Simulation summary

hydrogen interstitial near the heterointerface of an amorphous Al2O3 film on amorphous In3GaZn2O8, 2.8 Å into the amorphous In3GaZn2O8 from interface 1, bonded to 1 O at charge +1, bonded to 1 In + 1 Zn at charge -1 | HSE06 hybrid DFT (remark: one site in one model; a metastable level; the glass itself may hold the carrier; this method missed its lab check; includes rebonding) | vertical charge transition level above the VBM of amorphous In3GaZn2O8 (charge 0 → -1) 2.76 eV | Franck-Condon shift in the final state of the 0 → -1 charge transition 1.50 eV | vertical charge transition level above the VBM of amorphous In3GaZn2O8 (charge -1 → 0) 0.30 eV | Franck-Condon shift in the final state of the -1 → 0 charge transition 0.96 eV | mass-weighted atomic displacement on charge capture or emission, ΔQ (0/-1) 6.0 amu^½ Å